DFT results

With r2SCAN+rVV10, we obtain for monoclinic MnRuI$_6$ (manganese ruthenium iodide) in C2/m a D$_{calc}$ of 5.584 g/cc, a mean nearest-neighbour (NN) spacing of 2.701 Å, an a-axis length of 6.978 Å, a b-axis lattice constant of 12.04 Å, a lattice parameter c of 6.956 Å and a β (conventional cell) of 111.0 deg.
With PET-OMat-S (machine-learned potential), we obtain for Ca2Ga2O5 in Ima2 (+2% biaxial strain in the (001) plane) an E(ε) − E(0) of 7.505 meV/atom and an average of the two in-plane principal stresses (tension taken as positive) of 4.682 GPa.
Calculations on monoclinic C$_4$H$_7$I$_2$NSe$_2$ in Cc with r2SCAN meta-GGA yield a θ$_D$ from the mean sound velocity of 144.6 K.
Calculations on orthorhombic La$_4$PtSeS$_2$ in Cmmm with r2SCAN+SOC yield a mean density of states in a window of roughly ±0.4 eV centred on E$_F$ of 0.643 states/eV per atom.
Calculations on orthorhombic intermetallic Hf$_4$TiMo in Amm2 with DFT (PBEsol) yield a mean density of states in a window of roughly ±0.2 eV centred on E$_F$ of 1.235 states/eV per atom.
Calculations on monoclinic Ge$_2$PbCl$_7$F in Cm with DFT-LDA yield a CBM effective mass of 1.29 m_e.
Calculations on rhombohedral RuNiF$_6$ (ruthenium nickel fluoride) in R-3 with MACE-MPA-0 (machine-learned potential) yield a Voigt–Reuss–Hill shear modulus of 29.10 GPa, a Young's modulus (Voigt–Reuss–Hill average) of 59.65 GPa, a Voigt-Reuss-Hill Poisson ratio ν$_{VRH}$ of 0.025, a v$_L$ (polycrystal) of 3.702 km/s, a polycrystalline shear wave velocity of 2.584 km/s and a θ$_D$ from the mean sound velocity of 355.1 K.
With r2SCAN meta-GGA, we obtain for PbBPO5 in P3121 (+2.4% biaxial strain in the (10-10) plane, other dimensions held) an optical absorption threshold at 10 per micron of 5.346 eV, a reflectance R at λ = 589 nm of 9.231 %, an optical constant n at 589 nm of 1.873, an optical constant k at λ = 589 nm of 0.000, an optical constant n at 193 nm of 2.528 and an optical constant k at λ = 193 nm of 0.534.
Calculations on trigonal CsCaBiBr$_6$ (cesium calcium bismuth bromide) in P-31c with WC (remark: doubtful) yield a CBM effective mass of 2.36 m_e.
With PET-OMat-S (machine-learned potential), we obtain for orthorhombic Lu$_2$S$_2$Te in Immm a bulk modulus B of 49 GPa.
Calculations on orthorhombic intermetallic Ru$_2$Ir$_4$CoCu in C222 with DFT-LDA yield a net magnetization of 0.00 μB per atom.
With HSE12, we obtain for orthorhombic intermetallic Fe$_{14}$AlSn in Cmmm a net magnetization of 2.43 μB per atom.
Calculations on BaPbTaNbO6 in F-43m with MACE-MPA-0 (machine-learned potential) (remark: without LO-TO splitting) yield a highest-frequency Γ mode without LO–TO splitting of 617 cm⁻¹.
Calculations on monoclinic BaAu$_2$SiS$_3$Se in C2 (C2-type order, 50% pairs of dissimilar atoms) with r2SCAN meta-GGA yield an E$_{form}$ of -0.97 eV per atom.
With GFN1-xTB (tight binding), we obtain for monoclinic ZrWS$_3$Se in Pm (uniaxial [001] strain of +4.5%, laterally clamped) (remark: doubtful: it relaxed to a cell whose proportions differ from the given one's by over 8%) a mean density of states in a window of roughly ±0.2 eV centred on E$_F$ of 0.845 states/eV per atom, an E(ε) − E(0) of 8.992 meV/atom and a uniaxial tensile stress (negative in compression) of 2.869 GPa.
Calculations on hexagonal MnCoSi (manganese cobalt silicide) in P-62m with HSE06 hybrid DFT yield a computed energy gap of 0.00 eV.
Calculations on tetragonal intermetallic MnFe$_2$PtNi$_2$ in P4mm (biaxially strained by +2% in the (001) plane, cell otherwise fixed) with r2SCAN meta-GGA (remark: doubtful) yield a net magnetization of 0.00 μB per atom.
With GAM, we obtain for Zr2Ta5 in I4/mmm (on the lattice of Ti2Ta5) a mean density of states in a window of roughly ±0.2 eV centred on E$_F$ of 1.349 states/eV per atom.
With r2SCAN0, we obtain for trigonal B$_4$NP$_2$As in P3m1 a computed energy gap of 1.38 eV.
With DFT (PBEsol), we obtain for CdZnSiO4 in P2/m a volume of 10.0 Å³ per atom.
With r2SCAN+rVV10, we obtain for tetragonal Pt$_2$PdSi$_2$ (platinum palladium silicide) in P4/mbm (remark: doubtful: it includes the strain energy of another functional's geometry) an E$_{form}$ of -0.51 eV per atom.
Calculations on tetragonal AgIn$_6$Sb (silver indium antimonide) in P4/mmm with HSE06 hybrid DFT yield a mean density of states in a window of roughly ±0.2 eV centred on E$_F$ of 0.415 states/eV per atom.
With PET-OMAD-S (machine-learned potential), we obtain for rhombohedral RbAlBiH (rubidium aluminum bismuth hydride) in R3m a c$_{44}$ of 9.90 GPa, a Voigt-Reuss-Hill Poisson ratio ν$_{VRH}$ of 0.270, a v$_L$ (polycrystal) of 2.884 km/s, a polycrystalline shear wave velocity of 1.619 km/s and a θ$_D$ from the mean sound velocity of 176.0 K.
Calculations on orthorhombic intermetallic Ca$_2$Pd$_2$Al in Fdd2 with DFT (PBEsol) yield an E$_{form}$ of -0.73 eV per atom.